DFT results

According to r²SCAN, La4In (No. 87) has a states at the Fermi level per eV per atom of its element (La 5d) of 1.08, a states at the Fermi level per eV per atom of its element (La 4f) of 0.13, a states at the Fermi level per eV per atom of its element (In 5s) of 0.023 and a states at the Fermi level per eV per atom of its element (In 5p) of 0.30.
According to r2SCAN+U+rVV10, Rb2MoOBr5 (No. 107) has an electron density of states mass of 5.3 m_e, an effective density of conduction states at 300 K of 3e+20 per cm³, a distance to the next conduction band of its spin of 0.00 eV, a hole mass of 1.3 m_e, a hole density of states mass of 3.4 m_e and an effective density of valence states at 300 K of 1.6e+20 per cm³.
At the r²SCAN level, La3Rh4Si2 (No. 12) shows a colour CIELAB (L*) of 78, a colour CIELAB (a*) of 0.00, a colour CIELAB (b*) of 2 and a colour CIELAB (C*) of 2.
At the r²SCAN level, BaInSn (Imm2) shows a field gradient Vzz (In) of 3.46 ×10²¹ V/m², a field gradient's asymmetry (In) of 0.10, a quadrupole coupling size (In) of 64.7 MHz, a highest NQR line (In) of 10.8 MHz, a field gradient Vzz (Sn) of -16.1 ×10²¹ V/m² and a field gradient's asymmetry (Sn) of 0.20.
At the r2SCAN+rVV10 level, BiSb2As (No. 160) shows a plasma frequency of 2.28 eV, a rms Fermi velocity of 6.21 ×10⁵ m/s, a resistivity times mean free path of 61.6 ×10⁻¹⁶ Ω m², a lowest plasma frequency of 1.93 eV, a highest plasma frequency of 2.44 eV and a resistivity times mean free path along best axis of 54.9 ×10⁻¹⁶ Ω m².
At the r²SCAN level, Ba2LaRh (P4/nmm) (remark: metallic, and in good metals electrons carry most of the heat) shows a bulk over shear modulus of 1.81, a longitudinal sound speed of 2.53 km/s, a transverse sound speed of 1.43 km/s, a mean sound speed of 1.59 km/s, a Debye temperature of 134 K and a minimum lattice thermal conductivity of 0.24 W/(m K).
According to r²SCAN, In2ZrF11 (No. 72) has a nearest neighbours (F–F) of 2.04 Å, a nearest neighbours (In–F) of 2.08 Å and a nearest neighbours (Zr–F) of 2.10 Å.
At the r²SCAN level, YPd5Au2 (No. 139) shows a bulk modulus of 150 GPa.
At the r2SCAN+rVV10 level, Sn2TeS (No. 166) shows an electrons per atom (filled shells, Sn 5s) of 1.9, a band centre from the Fermi level (filled shells, Sn 5s) of -6.58 eV, an electrons per atom (filled shells, Sn 5p) of 1.8, an electrons per atom (filled shells, Te 5s) of 1.8, a band centre from the Fermi level (filled shells, Te 5s) of -11.93 eV and an electrons per atom (filled shells, Te 5p) of 4.3.
At the r2SCAN+rVV10 level, Cs3P2 (No. 15) shows a field gradient Vzz (P) of 4.56 ×10²¹ V/m² and a field gradient's asymmetry (P) of 0.40.
At the r²SCAN level, Ca4GeAs (P4/mmm) shows a colour CIELAB (L*) of 61, a colour CIELAB (a*) of -3, a colour CIELAB (b*) of -2 and a colour CIELAB (C*) of 4.
According to r²SCAN, ScPdP (No. 11) has a reflectance (450 nm) of 49 %, a reflectance (550 nm) of 49 %, a reflectance (633 nm) of 47 % and a reflectance (650 nm) of 46 %.